Simulation summary

## bare (-111) surface of monoclinic HfO2, surface Hf atom (bonded to 6 O and H; 1.1 Å below the adsorbate-free surface's top heavy atom) beside intact adsorbed B2H6, surface coverage 0.76 nm⁻²
HSE06 ΔSCF on r2SCAN+rVV10 geometries results
remark: its lab check passed, but had no case like this; at best metastable, as a reacted form is lower; less sure for a transition metal in a compound
core-level Hf 4f7/2 binding-energy shift (relative to the substrate's own line): 0.25 eV

## hydroxylated hexagonal La2O3(0001), with 10.0 OH per nm², Hf atom (in C6H18HfN3; bonded to 3 N, and to 3 O of the surface) of the adsorbed product of the step O-H* + Hf(NMe2)4 → O-Hf(NMe2)3* + HNMe2, coverage 0.83 per nm²
PBEsol ΔSCF on r2SCAN+rVV10 geometries results
remark: not checked against measurements; one of several forms of this termination; the surface is metastable, as it has a lower form; the product may have lower forms; a little less sure, as it converged slowly; less sure for a transition metal in a compound
core-level Hf 4f7/2 binding-energy shift (relative to Hf bonded to 4 N in gaseous Hf(NMe2)4): -1.56 eV